Compound & Space group & Theory & DOS within ~0.2 eV of EF [states/eV per atom] \\
\hline
Mo2CGe & P63/mmc & AM05 & 0.554 \\